Computed values

Compound & Symmetry & Method & abs. cross section per particle volume (small sphere in water, 400–700 nm) [μm²/μm³] & abs. cross section per particle volume (small sphere in water, 700–1350 nm) [μm²/μm³] \\
\hline
YRe4Si2 & P42/mnm & r²SCAN & 7.9 & 4.7 \\
calcium indium germanide (Ca3In4Ge2) & P-62m, #189 & r²SCAN & 12 & 4.1 \\